Compound, Symmetry, System, Theory, Result
Ba4BiO6, R-3c, +2.4% biaxial strain in the (10-10) plane, MACE-MPA-0 (machine-learned potential), "energy relative to the unstrained cell 7.855 meV/atom; mean in-plane stress, positive in tension 2.542 GPa"
Co₇Mn, Fm3̄m, -1% isotropic strain within the (110) plane, MEAM (force field), "energy relative to the unstrained cell 2.322 meV/atom; mean in-plane stress, positive in tension -3.370 GPa"
Ba3Ti2O7, Imm2, "-3% biaxial strain in the (010) plane, other dimensions held", r2SCAN meta-GGA, "energy relative to the unstrained cell 26.79 meV/atom; mean in-plane stress, positive in tension -10.89 GPa"
Ni5Cu, P-6m2, -0.75% biaxial strain in the (0001) plane, DFT-LDA, "energy relative to the unstrained cell 1.428 meV/atom; mean in-plane stress, positive in tension -3.652 GPa"
V5Co, Cmmm, "+1.5% biaxial strain in the (001) plane, other dimensions held", MEAM (force field), "energy relative to the unstrained cell 6.374 meV/atom; mean in-plane stress, positive in tension 5.006 GPa"
CoMo₅Ti₂, Pmmm, uniaxial strain ∥ [100]: +3%, PET-OMat-S (machine-learned potential), "energy relative to the unstrained cell 9.316 meV/atom; uniaxial stress, positive in tension 6.397 GPa"
Ba₄Ge₃O₁₂Sn, P1, -1% isotropic strain within the (001) plane, PET-OMAD-S (machine-learned potential), "energy relative to the unstrained cell 1.160 meV/atom; mean in-plane stress, positive in tension -1.081 GPa"
Ge₅Ni₄V₂, Ibam, uniaxial strain ∥ [100]: -1%, PET-MAD-S 1.6 (machine-learned potential), "energy relative to the unstrained cell 0.816 meV/atom; uniaxial stress, positive in tension -1.851 GPa"